{"compound": "AlN(0001) with 0.75 F per top-layer Al atom", "system": "surface Al atom (bonded to 3 N and F; 1.8 Å below the adsorbate-free surface's top heavy atom; one of 2 alike) beside intact adsorbed SiH4, coverage 1.00 per nm²", "method": "PBEsol ΔSCF on r2SCAN+rVV10 geometries", "remark": "its lab check passed, but had no case like this; the slab has an unscreened polarization field; the slab's own field lowers the top's lines by roughly 0.55 eV against the substrate's; its calibration, in a metal, may not carry over; a bond of the surface opens", "BE(Al 2p3/2) relative to E_vac of the surface prior to adsorption (single-line experimental calibration) [eV]": 80.68}
{"compound": "β-Si3N4", "space_group": "P63/m, #176", "system": "substitutional Ir on the Si site, charge 0, spin 1/2, about Cs symmetry", "method": "PBEsol on HSE06 geometries", "total spin population on the Ir atoms [electrons]": 0.51, "total spin population on the N atoms [electrons]": 0.42, "total spin population on the Si atoms [electrons]": 0.07}
{"compound": "bare ZrN(100)", "system": "etch step *NH2 + *NH → *N + NH3(g) (NH3 forming from NH2 and a neighbouring NH; once the site has reacted with 3 HCl), 1.36 nm² cell", "method": "RPBE//r2SCAN+rVV10", "remark": "not checked against measurements; a higher saddle may lie on the way; its electronic state is in doubt; the initial surface may have a lower form; the saddle covers only a later part of the step", "energy barrier [eV]": 0.40, "overall activation energy with desorption included, taken as the largest climb from any state to a later one [eV]": 0.78}
{"compound": "interstitially incorporated Au in amorphous La2O3", "system": "charge -1, mean over cells' lowest sites", "method": "r2SCAN", "remark": "this method missed its lab check; a learned potential made the glass", "dNN of Au [Å]": 3.07}
{"compound": "amorphous In-Ga-Zn-O (In:Ga:Zn = 10:1:1)", "system": "In atom (bonded to 5 O at 2.12 to 2.18 Å), defect-free, quenched sample 6", "method": "HSE06 on r2SCAN geometries", "remark": "such values missed their lab check, which had only other elements; a learned potential made the glass", "¹¹⁵In C_Q [MHz]": 314}
{"compound": "Cu2O", "space_group": "Pn-3m", "system": "interstitial Ag", "method": "HSE06", "remark": "a lower state may be missing; this method missed its lab check on levels", "0–0 transition energy for hole capture starting from charge state 0 [eV]": 1.40, "E_rel (h⁺ capture at q = 0) [eV]": 0.14, "⟨ħω⟩ (h⁺ capture, initial q = 0) [meV]": 50, "classical barrier for nonradiative hole capture in charge state 0 [eV]": 2.80, "peak photon energy emitted if hole capture by the 0 charge state is radiative [eV]": 1.26, "emission FWHM at 300 K for hole capture in charge state 0 [eV]": 0.23}
{"compound": "ZnF2(110) surface", "system": "ligand transfer F* + AlCl2(CH3) → Cl* + AlFCl(CH3), which hands Cl to a top Zn atom (originally bonded to 5 F), 1.65 nm² cell", "method": "rev-vdW-DF2//r2SCAN+rVV10", "remark": "not checked against measurements", "energy of the most stable bound state found, relative to the separated reactants [eV]": -2.88, "reaction energy from the deepest bound state found to the separated products [eV]": 2.33}
{"compound": "the reaction Hf(NH3)Cp2* → HfCp2* + NH3* on Hf/N-terminated HfN(100)", "method": "rev-vdW-DF2", "remark": "the saddle has no imaginary mode on a rigid slab", "hafnium-nitrogen distance in the activated complex (bond being broken) [Å]": 2.72, "net Bader charge of the adsorbate at the transition state [e]": -1.46, "ZPVE correction to the forward barrier height [eV]": -0.04}
{"compound": "Ru", "space_group": "P63/mmc, #194", "system": "substitutional-interstitial W-H pair (W on the Ru site), 96-site supercell", "method": "RPBE on rescaled r2SCAN geometries", "remark": "not checked against measurements", "maximum binding energy among the configurations examined (attraction positive) [eV]": 0.020}
{"compound": "hydroxylated (101) surface of α-cristobalite SiO2, 4.9 OH nm⁻², all single silanols", "system": "reaction O-H* + Co(MeCp)2 → O-Co(MeCp)* + MeCpH (first ligand exchange), 1.63 nm² cell", "method": "r2SCAN+rVV10", "remark": "its electronic state is in doubt", "length of the newly formed Co-O bond in the product [Å]": 1.83}
{"compound": "OH on F-precovered Mo(321) (10.8 F/nm²)", "system": "1.11 nm² cell", "method": "rev-vdW-DF2", "remark": "this method missed its lab check on clean surfaces", "formation energy relative to H2O(g) and H2(g) [eV]": -1.01, "E_ads − E_ads(clean surface), positive if weaker [eV]": 0.80}
{"compound": "amorphous InGaO_x (In/Ga = 1/2)", "system": "O atom (bonded to 3 Ga; 3.26 Å from the defect) at an O vacancy holding one H (charge +1; as H on metal; the missing O was bonded to 1 In and 2 Ga; nearest metals Ga at 1.7 Å, In at 2.2 Å, Ga at 2.4 Å, In at 3.2 Å and Ga at 3.6 Å)", "method": "HSE06 on r2SCAN geometries", "remark": "such values missed their lab check; a learned potential made the glass", "¹⁷O quadrupolar coupling constant C_Q [MHz]": 3.30}
{"compound": "beta-Ga2O3", "system": "pair made of substitutional Ca on the Ga site and an O vacancy, charge +2, spin 1/2, on the Ga site with 4 O at a mean 1.84 Å and the O site with 3 Ga at a mean 1.91 Å, about C1 symmetry, nucleus: Ga with 4 O at 1.82 to 1.85 Å, 3.33 Å from the atom with the most spin", "method": "DD-PBE0 on HSE06 geometries", "nuclear quadrupole coupling constant (NQCC) of gallium-69 [MHz]": 17.1, "net spin within the atom's Voronoi cell [electrons]": -0.002}
{"compound": "the reaction CHCO* → CHC* + O* on Rh(100)", "method": "RPBE//rev-vdW-DF2", "remark": "not checked against measurements", "reaction energy with each species adsorbed separately [eV]": 0.15}
{"compound": "4H-SiC", "system": "pair made of substitutional S on the C site and the C self-interstitial, on the hexagonal site of C, net spin 1 μB at charge +1 and 0 μB at charge 0, in a metastable form at charge 0", "method": "r2SCAN", "remark": "such values missed their lab check", "emission bandwidth at 0 K for electron capture by a center of charge +1 [eV]": 0.30, "emission FWHM at 0 K for hole capture in charge state 0 [eV]": 0.36}
{"compound": "amorphous In-Zn oxide (In:Zn = 1:2)", "system": "O atom (of a hydroxyl; neighbours Zn at 1.96 Å (which has 5 O), Zn at 2.02 Å (4 O), Zn at 2.03 Å (4 O); H at 0.968 Å; 0.97 Å from the defect) at interstitial H (charge +1; as a hydroxyl; nearest metals Zn at 2.5 Å, Zn at 2.6 Å, Zn at 2.6 Å, Zn at 2.7 Å and Zn at 2.9 Å), 1 eV broadening, energy scale calibrated to ZnO's measured peak", "method": "r2SCAN with half a core hole", "remark": "not checked against measurements; a learned potential made the glass", "X-ray absorption cross-section σ at O K-edge peak 1 of 3 [Mb]": 1.36, "O K-edge XAS intensity at the top of peak 2 of 3 (as a cross section) [Mb]": 0.81, "O K-edge XAS peak height (absolute cross section, 3rd of 3 peaks) [Mb]": 0.68}
{"compound": "Ge substituting for Al at the Σ5 (310)[001] symmetric tilt grain boundary in θ-CuAl2", "system": "one solute atom per 0.91 nm²", "method": "PBEsol", "remark": "not checked against measurements", "change in ideal work of separation per segregant atom, Rice-Wang thermodynamic model, segregant at its most favourable site on either fracture surface (negative if embrittling) [eV]": -0.39}
{"compound": "the gas-phase ligand exchange RuHF4 + SiH4 → RuH2F3 + SiH3F", "method": "transition-state theory with Eckart tunneling on ωB97M-V//ωB97X-D3(BJ)", "remark": "not checked against measurements; needs a change of spin, so may be far slower", "base-10 logarithm of the bimolecular rate constant in cm³/(molecule·s) at 100 °C for the quartet pathway in the high-pressure limit": -19.1, "base-10 logarithm of the bimolecular rate constant in cm³/(molecule·s) at 200 °C for the quartet pathway in the high-pressure limit": -17.8, "base-10 logarithm of the bimolecular rate constant in cm³/(molecule·s) at 300 °C for the quartet pathway in the high-pressure limit": -16.9, "base-10 logarithm of the bimolecular rate constant in cm³/(molecule·s) at 400 °C for the quartet pathway in the high-pressure limit": -16.2}
{"compound": "the reaction Ni(CH2CHCH2)(Cp)* → Ni(Cp)* + CH2CHCH2* on Ni-terminated δ-Ni2Si(100) (axes b < a < c) precovered with 5.7 CH3 per nm²", "system": "1.05 nm² cell", "method": "optB88-vdW//rev-vdW-DF2", "remark": "the same calculation in rev-vdW-DF2 missed its lab check on clean surfaces' barriers; the layer rearranges into a higher form than its reference, and a lower one may exist", "activation energy (Ea) relative to the adsorbed reactant state [eV]": 1.19, "Ea,app (from the gas-phase reactant) [eV]": 0.32}
{"compound": "sapphire (Al2O3)", "system": "pair made of substitutional C on the O site and substitutional F on the O site, charge 0, spin 1/2, about C1 symmetry, nucleus: Al with 4 O at 1.82 to 2.08 Å and 1 C at 1.97 Å, 1.97 Å from the atom with the most spin", "method": "HSE06", "quadrupole coupling constant CQ(²⁷Al) [MHz]": -11.7, "ηQ": 0.54, "net spin within the atom's Voronoi cell [electrons]": 0.041, "Ns↑ − Ns↓ in the atom's PAW sphere [electrons]": 0.008, "PAW-sphere p spin population of the atom [electrons]": 0.015, "integrated d spin density inside the atomic PAW sphere [electrons]": 0.009}
{"compound": "O vacancy with added H near the amorphous Al2O3/amorphous SiO2 interface", "system": "5.2 Å into the amorphous Al2O3 from interface 1", "method": "HISS", "remark": "one site in one model; the passivant doesn't stay bonded at the defect; includes a wider rearrangement of the stack; its depth differs with its charge; the same calculation in HSE06 missed its lab check", "(+3/+1) charge transition level above the a-Al2O3 VBM [eV]": 4.28}
{"compound": "initially bare amorphous HfO2, then modified (added HBr: 10.0 per nm²)", "system": "recoil ejection of H3O from the surface, kick along the outward normal to the group H3O as a whole, which has no covalent bonds to the surface and whose O lies 1.36 Å below the highest atom, 1.19 nm² cell at 0 K", "method": "PBEsol on r2SCAN geometries", "remark": "not checked against measurements; it's an ion on the surface but leaves neutral, so this includes moving an electron; a learned potential made the glass", "energy to remove a neutral H3O fragment to infinity without any relaxation [eV]": 5.28}
{"compound": "Co", "space_group": "P63/mmc, #194", "system": "freestanding [2-1-10]-oriented nanowire, 1.52 nm in diameter,, 43 atoms per repeat", "method": "PBEsol", "average bond length change upon relaxation from the ideal cut [%]": -0.8, "maximum wire width measured from nucleus to nucleus [Å]": 14.3}
{"compound": "ε-TaN(10-11) surface reaction N2H4(ad) + I(ad) → NH2NH(ad) + HI(ad) (N termination)", "method": "rev-vdW-DF2", "remark": "not checked against measurements", "reaction energy with each species adsorbed separately [eV]": 1.04}
{"compound": "amorphous InGaZnO4 quenched at 3 K/ps", "system": "O atom (bonded to 1 In, 1 Ga and 1 Zn; 3.85 Å from the defect) at interstitial H (charge -1; as a hydroxyl; nearest metals Zn at 2.5 Å, In at 2.5 Å, Zn at 2.5 Å, In at 2.6 Å and Zn at 2.6 Å)", "method": "r2SCAN", "remark": "not checked against measurements; a learned potential made the glass; it may ionize in a larger cell; metals trap two of the electrons, and in HSE06 such forms are almost never as stable as charge +1; includes a lasting rearrangement of the glass; without the cell's charged background, about 0.2 eV higher per unit of positive charge; with the core hole its sign may differ", "initial-state contribution to the O 1s binding energy shift from the average over O atoms in the defect-free film [eV]": -0.26, "O 1s binding energy shift in the initial-state approximation, relative to the same atom without the defect [eV]": -0.17}
{"compound": "zinc-blende InP", "space_group": "F-43m, #216", "system": "pair made of substitutional Si on the In site and a P vacancy, charge +1, spin 1/2, about Cs symmetry, nucleus: P with 1 Si at 2.28 Å and 3 In at 2.61 to 2.62 Å, 2.28 Å from the atom with the most spin, mean of 3 alike", "method": "HSE06", "net spin within the atom's Voronoi cell [electrons]": 0.058, "Ns↑ − Ns↓ in the atom's PAW sphere [electrons]": 0.004, "PAW-sphere p spin population of the atom [electrons]": 0.023, "integrated d spin density inside the atomic PAW sphere [electrons]": 0.004}
{"compound": "wurtzite GaN", "system": "pair made of substitutional Mn on the Ga site and a N vacancy, net spin 5 μB at charge 0 and 4 μB at charge -1", "method": "r2SCAN + one-dimensional multiphonon theory with HSE06 coupling", "remark": "other routes probably dominate; such values missed their lab check badly, and real capture can be far faster", "direct NMP electron capture cross section, 300 K, charge state 0 [cm²]": 2.9e-19, "direct multiphonon hole capture cross-section at 300 K, charge state -1 [cm²]": 4.7e-24}
{"compound": "the gas-phase ligand exchange TaF5 + In(CH3)3 → Ta(CH3)F4 + In(CH3)2F", "method": "PBE0-D3(BJ)//ωB97X-D3(BJ)", "remark": "not checked against measurements", "TS enthalpy at 298 K relative to separated reactants (singlet pathway, step 2 of 2) [kJ mol⁻¹]": -47.9}
{"compound": "gaseous Cr(CO)5(OH2)", "system": "name: aquapentacarbonylchromium", "method": "binary-encounter-Bethe (BEB) theory on G0W0 levels//ωB97X-D3(BJ)", "remark": "not checked against measurements", "total EI cross section (50 eV) [Å²]": 19.7, "total EI cross section (70 eV) [Å²]": 21.9, "total EI cross section (100 eV) [Å²]": 22.4, "total EI cross section (200 eV) [Å²]": 19.3, "total EI cross section (500 eV) [Å²]": 12.1, "total EI cross section (1000 eV) [Å²]": 7.56}
{"compound": "anatase TiO2", "space_group": "I41/amd, #141", "system": "substitutional Co on the Ti site, charge -2, spin 3/2, about C2 symmetry, nucleus: O with 2 Ti at 1.83 to 1.92 Å and 1 Co at 2.02 Å, 2.02 Å from the atom with the most spin, mean of 2 alike", "method": "PBEsol on HSE06 geometries", "remark": "another electronic state than HSE06's", "isotropic hyperfine interaction with the oxygen-17 nucleus [MHz]": -16.8, "electron–nuclear dipolar coupling constant T for ¹⁷O (A∥ = A_iso + 2T) [MHz]": -2.32, "¹⁷O quadrupole coupling constant [MHz]": -1.42, "net spin within the atom's Voronoi cell [electrons]": 0.055}
{"compound": "C on Si's site near the interface of nitrided SiO2 on the polar faces of 4H-SiC", "system": "0.7 Å into the 4H-SiC from interface 1, the Si face, (0001), of 4H-SiC against nitrided SiO2, at a site bonded to 3 C + 1 N", "method": "HISS", "remark": "one site in one model; a metastable level in HSE06; the same calculation in HSE06 missed its lab check", "thermodynamic transition level ε(0/-1) relative to the 4H-SiC valence band maximum [eV]": 3.52, "thermodynamic transition level ε(-1/-2) relative to the 4H-SiC valence band maximum [eV]": 3.63}
{"compound": "zinc-blende ZnS", "space_group": "F-43m", "system": "Co on Zn's site, in its lowest form at each charge", "method": "DD-r2SCAN", "remark": "not checked against measurements", "principal value of the isotropic elastic dipole tensor, P, for q = 0 (positive = expansive) [eV]": -0.3}